Computed values

Within vdW-DF-cx, the point defect Mo_Ni in L12 MnNi3 (x_Mo = 16.7%) (remark: doubtful: the average over energy may be far from the value at the Fermi level itself, and can even change the other way) is found to have a density of states within about 0.4 eV of the Fermi level of 1.007 states/eV per atom and a spin polarisation near the Fermi level of -8.13 %.

Within DFT-PBEsol, the point defect N_S in Ba3Cr2S6 in R-3c, No. 167 (substituted fraction x = 1/24) (remark: not the ground state) is found to have a substitution energy of 1.79 eV.

Within rev-vdW-DF2, CdAt2 in P-3m1, No. 164 is found to have a volume of 38.8 Å³/atom.

W substituting for Zr in Y3ZrO in R-3m (1 in 7) was studied in DFT-PBEsol, where its density of states within about 0.4 eV of the Fermi level equals 1.056 states/eV per atom.

Within mBEEF, the TiTaMo2(1 1 0) surface in P4mm, No. 99 (t_film = 8.9 Å) is found to have a density of states within about 0.2 eV of the Fermi level of 0.983 states/eV per atom.

The (11-20) surface of In2AlN3 in P-3m1 (4.7 Å film) was studied in r2SCAN+D4, where its surface energy equals 2.30 J/m2.

The neutral point defect S_Te (site 1 of 2) in TeS in P2_12_12_1, No. 19 (32-atom supercell, S-rich conditions) was studied in r2SCAN+rVV10 (remark: doubtful: it includes the strain energy of another functional's geometry), where its defect formation energy equals 0.04 eV.

The point defect Te_Cu in rhombohedral ScCuO2 (substituted fraction x = 1/7) was studied in hybrid DFT (HSE06) (remark: doubtful: it includes the strain energy of another functional's geometry), where its substitution energy equals 1.52 eV.

Rb6BiAsS8 in P-43m was studied in WC, where its mean electron mass equals 0.78 m_e.

The point defect Ti_Fe in LiLa2FeO6 in R-3, No. 148 (substituted fraction x = 1/4) was studied in HISS (remark: not the ground state; doubtful), where its net spin moment of the cell equals 10 μB.

Within MS2, the neutral point defect V_Ta (site 1 of 3) in Ta5NbRu6 in C2/m, No. 12 (24-atom supercell) is found to have a density of states within about 0.4 eV of the Fermi level of 0.709 states/eV per atom.

the HfAu5(1 0 0) surface in Cmmm, No. 65 (t_film = 13.0 Å) was studied in DFT-PBEsol (remark: doubtful), where its density of states within about 0.2 eV of the Fermi level equals 0.477 states/eV per atom.